Calculated properties

Crystal & Symmetry & Theory & Remark & Result \\
\hline
Ca2LaO3 & P-3m1 & MACE-MPA-0 (machine-learned potential) & - & shear modulus (Hill average) 66.67 GPa; Young's modulus (Hill average) 166.0 GPa; elastic constant C11 194.3 GPa; elastic constant C12 51.86 GPa; elastic constant C13 66.00 GPa; elastic constant C33 224.7 GPa \\
cadmium mercury zinc sulfide (Cd$_2$HgZnS$_4$) & Cm & PET-OMat-S (machine-learned potential) & - & shear modulus (Hill average) 20.12 GPa; Young's modulus (Hill average) 53.81 GPa; Poisson's ratio (Hill average) 0.337; longitudinal speed of sound in a polycrystal 3.969 km/s; transverse speed of sound in a polycrystal 1.968 km/s; elastic Debye temperature 225.7 K \\
CaAsN & P21/m & PBEsol & - & shear modulus (Hill average) 35.51 GPa; Young's modulus (Hill average) 90.25 GPa; Poisson's ratio (Hill average) 0.271; longitudinal speed of sound in a polycrystal 5.331 km/s; transverse speed of sound in a polycrystal 2.989 km/s; elastic Debye temperature 378.1 K \\
bismuth niobium oxide (BiNbO$_4$) & C2/c & PET-MAD-S 1.6 (machine-learned potential) & - & shear modulus (Hill average) 48.01 GPa; Young's modulus (Hill average) 126.8 GPa; Poisson's ratio (Hill average) 0.320; longitudinal speed of sound in a polycrystal 4.859 km/s; transverse speed of sound in a polycrystal 2.498 km/s; elastic Debye temperature 352.8 K \\
magnesium platinum aluminum germanide (Mg$_3$PtAl$_3$Ge$_2$) & P$\bar{6}$2m & PET-OMAD-S (machine-learned potential) & - & shear modulus (Hill average) 42.72 GPa; Young's modulus (Hill average) 109.2 GPa; elastic constant C11 136.5 GPa; elastic constant C12 52.78 GPa; elastic constant C13 56.73 GPa; elastic constant C33 130.9 GPa \\
InGa$_3$Te$_2$S$_2$ & P3m1 & vdW-DF3-opt1 & - & shear modulus (Hill average) 16.77 GPa; Young's modulus (Hill average) 42.09 GPa; elastic constant C11 72.58 GPa; elastic constant C12 23.31 GPa; elastic constant C13 12.39 GPa; elastic constant C33 35.60 GPa \\
Cs2AgCl7 & I4/mmm & LDA & - & shear modulus (Hill average) 11.20 GPa; Young's modulus (Hill average) 29.58 GPa; elastic constant C11 42.61 GPa; elastic constant C12 34.31 GPa; elastic constant C13 6.51 GPa \\
barium cobalt oxide (BaCo$_2$O$_6$) & P$\bar{3}$1m & PET-OMat-S (machine-learned potential) & - & shear modulus (Hill average) 29.21 GPa; Young's modulus (Hill average) 78.82 GPa; elastic constant C11 150.6 GPa; elastic constant C12 77.70 GPa; elastic constant C13 57.46 GPa; elastic constant C33 112.1 GPa \\
rubidium bismuth selenide (RbBiSe$_2$) & R$\bar{3}$m & PBEsol & - & shear modulus (Hill average) 19.83 GPa; Young's modulus (Hill average) 50.11 GPa; elastic constant C11 64.37 GPa; elastic constant C12 17.92 GPa; elastic constant C13 23.81 GPa \\
intermetallic Mg$_4$RhNi & P4/mmm & SevenNet-l3i5 (machine-learned potential) & - & shear modulus (Hill average) 21.58 GPa; Young's modulus (Hill average) 56.87 GPa; elastic constant C11 90.18 GPa; elastic constant C12 55.66 GPa; elastic constant C13 49.54 GPa; elastic constant C33 45.35 GPa \\
Al$_5$P$_3$Bi$_2$ & R3m & PET-OMat-S (machine-learned potential) & - & shear modulus (Hill average) 27.77 GPa; Young's modulus (Hill average) 71.55 GPa; elastic constant C11 90.58 GPa; elastic constant C12 32.39 GPa; elastic constant C13 38.11 GPa; elastic constant C33 111.6 GPa \\
Sr$_2$B$_2$S$_5$ & P1 & SevenNet-0 (machine-learned potential) & - & shear modulus (Hill average) 9.29 GPa; Young's modulus (Hill average) 24.70 GPa; Poisson's ratio (Hill average) 0.329; longitudinal speed of sound in a polycrystal 3.803 km/s; transverse speed of sound in a polycrystal 1.920 km/s; elastic Debye temperature 215.9 K \\
CsRbTeSe & P3m1 & PBEsol & - & shear modulus (Hill average) 6.86 GPa; Young's modulus (Hill average) 17.56 GPa; elastic constant C11 25.98 GPa; elastic constant C12 14.52 GPa; elastic constant C13 6.51 GPa \\
intermetallic W$_2$TiCuAl$_8$ & P312 & EAM (force field) & doubtful: it relaxed to a cell whose proportions differ from the given one's by over 8% & shear modulus (Hill average) 28.39 GPa; Young's modulus (Hill average) 76.47 GPa; elastic constant C11 148.0 GPa; elastic constant C12 82.32 GPa; elastic constant C13 47.24 GPa; elastic constant C33 115.5 GPa \\
potassium indium ruthenium hydride (KInRuH$_6$) & P312 & PBEsol & - & shear modulus (Hill average) 11.39 GPa; Young's modulus (Hill average) 31.20 GPa; elastic constant C11 102.7 GPa; elastic constant C12 53.74 GPa; elastic constant C13 10.74 GPa \\
vanadium molybdenum silicide (VMoSi) & Ima2 & PET-MAD-S 1.6 (machine-learned potential) & - & shear modulus (Hill average) 117.0 GPa; Young's modulus (Hill average) 293.2 GPa; Poisson's ratio (Hill average) 0.253; longitudinal speed of sound in a polycrystal 7.074 km/s; transverse speed of sound in a polycrystal 4.069 km/s; elastic Debye temperature 562.2 K \\